Computed values

clean, 2×1-reconstructed (001) face of silicon, band of the symmetric Si-Cl stretch of Cl bonded to Si (one mode per cell) at the reacting site after the step SiH2Cl2(g) → SiHCl2* + H* (at the two atoms of one dimer (bare Si and bare C)), simulation cell of 2.4 nm² by DFT (PBEsol) (remark: not checked against measurements; the product may have lower forms; rough, from few k-points) → infrared intensity (per cell, summed over both in-plane directions) 0.3 km/mol
α-cristobalite SiO2(101) with 4.9 single silanols per nm², band of the Si-O stretch of OH bonded to Si (one mode per cell) at the reacting site after the step O-SiMe3* + InMe3 → O-InMe2* + SiMe4 (earlier: SiMe3(NMe2) binds at O-H and loses NMe2 as HNMe2), 1.6 nm² cell by r2SCAN+rVV10 (remark: not checked against measurements; the product may have lower forms) → infrared intensity (per cell, field normal to the surface) 49 km/mol
a-InGaZnO$_4$ terminated by OH at an areal density of 6.9 nm⁻², band of the Ga-O stretch of OH bonded to Ga (the lower in wavenumber of 2 such; one mode per cell) at the reacting site after the step O-H* + O-AlMe2* → (O)2AlMe* + CH4 (earlier: AlMe3 monomer binds at O-H and loses Me as CH4), simulation cell of 1.2 nm² by DFT (PBEsol) (remark: not checked against measurements; one small patch, and a learned potential made the glass; another conformer than in r2SCAN+rVV10; the product may have lower forms) → infrared intensity (per cell, field normal to the surface) 6.0 km/mol
β-Si3N4(0001) with 6.0 NH2 and 6.0 NH per nm², band of the Si-N stretch of NH2 bonded to Si (3 modes per cell) at the reacting site before the step N-H* + RuCp2 → N-Ru(C5H5)* + CpH, 1.5 nm² cell by HSE06-D3(BJ) (remark: not checked against measurements) → infrared intensity (per cell, field normal to the surface) 74 km/mol
AlN(10-10) with OH and H coadsorbed one per site on all first-layer Al and N atoms respectively, band of the bend of OH bonded to Al (mixed with the Al-O stretch of OH bonded to Al; 3 modes per cell) at the reacting site before the step O-H* + SiMe3(NMe2) → O-SiMe3* + HNMe2, simulation cell of 0.9 nm² by DFT (PBEsol) (remark: not checked against measurements) → infrared intensity (per cell, field normal to the surface) 58 km/mol
bare (110)-oriented W, band of the C-O stretch of CO bonded to Mo (the highest in wavenumber of 3 such; one mode per cell) at the reacting site after the step Mo(CO)6 → Mo(CO)5* + CO*, simulation cell of 1.1 nm² by DFT (PBEsol) (remark: not checked against measurements; the product may have lower forms) → infrared intensity (per cell, field normal to the surface) 610 km/mol
hydroxylated α-Al$_2$O$_3$(0001) with a bridging OH density of 15.3 nm⁻², band of the antisymmetric Hf-O stretch of OH bonded to Hf (the lower in wavenumber of 2 such; one mode per cell) at the reacting site before the step O-H* + O-Hf(OH)3* → (O)2Hf(OH)2* + H2O (earlier: HfCl4 binds at O-H and loses Cl as HCl, then H2O replaces the grafted group's Cl with OH, releasing HCl (three times)), simulation cell of 1.4 nm² by DFT (PBEsol) (remark: not checked against measurements; less sure, as it couples to atoms that were held) → infrared intensity (per cell, field normal to the surface) 7.8 km/mol